Simulation summary

When KYCo2O5 [P4/mmm, tetragonal] is calculated with r2SCAN+U+rVV10, the net magnetization is 0.0 μB per atom.

When KAlH4 [Pnma] is calculated with DD-r2SCANH, the minimum direct energy gap less the fundamental gap with the dielectric-dependent hybrid DD-r²SCANH is 0.00 eV.

We ran r2SCAN+U+rVV10 on FeMoCl4 [I4/m, tetragonal] and found that its D_calc is 3.18 g/cm³ and its energy above the convex hull of competing phases is 155 meV atom⁻¹.

When Li2BaAg [P4/nmm, tetragonal] is calculated with r2SCAN, the E_f is -0.1 eV/atom.

When MoF3 [R-3c, rhombohedral] is calculated with r2SCAN+U, the net magnetization is 0.0 μB per atom.

When Co3TiO5 [C2/m, monoclinic] is calculated with r2SCAN+U, the maximum local magnetic moment is 2.57 Bohr magnetons, the saturation magnetisation μ_0M_s is 0.00 T and the energy advantage of parallel spin alignment over the best alternative arrangement is -35 meV per magnetic atom.

When elpasolite Cs2NaLaCl6 [Fm-3m] is calculated with r2SCAN, the computed smallest direct gap is 5.32 eV.

We ran r2SCAN+rVV10 on RbSbSe2 [P21/c] and found that its first-stage gravimetric selenium release capacity is 21.6 %.

We ran r2SCAN on CrB-type TaB and found that its net magnetization is 0.0 μB per atom.

When Ni7O8 [Cmmm, orthorhombic] is calculated with r2SCAN+U, the atomic volume is 9 Å3/atom.

When Co2MoGa [Fm-3m] is calculated with r2SCAN, the D_calc is 9.37 g/cm³, the energy above the convex hull of competing phases is 49 meV atom⁻¹, the cohesive energy (E_coh) is 4.56 eV/atom and the DOS at the Fermi level is 0.67 per eV per atom.

We ran HSE06 on NaAlS2 [R-3m, rhombohedral] and found that its atomic volume is 18 Å3/atom.